Calculated properties

## ZrMo2 Laves phase
the RPA on formation and cohesion (on r²SCAN's orbitals) results
cohesive energy by the RPA: 6.34 eV per atom